Computed values

PET-OMat-S (machine-learned potential) predicts that BaNiZnAl2 (I4mm) has a formation energy per atom of -0.24 eV atom⁻¹.
r2SCAN gives monoclinic PtNbTa3 (Cm) a formation energy per atom of -0.22 eV atom⁻¹.
PET-OMat-S (machine-learned potential) gives orthorhombic Mo3Nb2Ta (Cmmm) a formation energy per atom of -0.07 eV atom⁻¹.
r2SCAN+D3(BJ) gives orthorhombic CuLi4PBrCl (Imm2) a formation energy per atom of -1.13 eV atom⁻¹.
r2SCAN gives orthorhombic In2B2AsSb3 (Pmm2) a formation energy per atom of 0.28 eV atom⁻¹.
PBEsol predicts that tetragonal SnAl2S (I-42d) has a formation energy per atom of -0.27 eV atom⁻¹.
TM predicts that tetragonal AlInCaTe4 (P4/nbm) (remark: doubtful: it includes the strain energy of another functional's geometry) has a formation energy per atom of -0.74 eV atom⁻¹.
MACE-MPA-0 (machine-learned potential) predicts that TaRu3 (P63/mmc) has a formation energy per atom of -0.20 eV atom⁻¹.